{"formula": "BiSb₃Se₂S₄", "case": "2D sheet", "xc": "GGA-PBE", "electron affinity χ [eV]": 5.10}
{"formula": "cubic Rb₂NaFeF₆", "sg": "Fm-3m", "xc": "PBEsol+U", "maximum atom-resolved spin moment [Bohr magnetons]": 4.044}
{"formula": "orthorhombic NiSi(010)", "sg": "Pmmn", "case": "thickness t = 11.4 Å", "xc": "vdW-DF2", "density of states within about 0.2 eV of the Fermi energy [states/eV per atom]": 0.343}
{"formula": "rhombohedral B₆P", "sg": "R-3m", "case": "neutral B self-interstitial, 28-atom host supercell, P-rich regime", "xc": "AM05", "remark": "doubtful: it includes the strain energy of another functional's geometry", "formation enthalpy [eV]": 5.16}
{"formula": "trigonal WMoSeTe₃", "sg": "P3m1", "case": "As atom occupying a Se lattice site, on 1 of 4 sublattice sites", "xc": "optB88-vdW", "calculated largest gap near E_F [eV]": 0.215, "calculated gap between the highest occupied and lowest unoccupied levels [eV]": 0.000}
{"formula": "rutile TiO₂(100)", "sg": "P4₂/mnm", "case": "thickness t = 6.9 Å", "xc": "GGA-PBEsol", "surface energy per unit area [J m-2]": 0.92, "observed": "TiO2 (rutile, P42/mnm): mean surface energy 2.2 J/m² (anhydrous surface)"}
{"formula": "Ca2PbO4", "sg": "Pbam", "case": "(010) surface, 14.9 Å film", "xc": "HSE06@PBE", "electron affinity χ [eV]": 3.49}
{"formula": "Mn2SSe", "sg": "R-3m", "case": "neutral S interstitial, 28-atom cell", "xc": "GGA-PBEsol", "largest atomic shift in the host crystal [angstrom]": 0.988}
{"formula": "body-centered cubic Au(111)", "case": "thickness t = 12.4 Å", "xc": "LDA", "remark": "doubtful: it includes the strain energy of another functional's geometry", "surface energy per unit area [J m-2]": 1.88, "observed": "Au (Fm-3m): mean surface energy 1.4 J/m² (solid-vapor)"}
{"formula": "4H-SnSe2", "sg": "P63mc", "case": "sheet, 2 layers", "xc": "PBE+D3(BJ)", "ionization potential (IP) [eV]": 5.90}
{"formula": "trigonal In₄Se₃S", "sg": "P3m1", "xc": "PBE+D3(BJ)", "cell parameter a [angstrom]": 3.998, "c [angstrom]": 16.49}
{"formula": "body-centered cubic Mo(110)", "case": "thickness t = 19.9 Å", "xc": "r²SCAN+D3(BJ)-ATM", "surface energy per unit area [J m-2]": 3.28, "observed": "Mo (Im-3m): mean surface energy 1.96 J/m² (solid at melting point)"}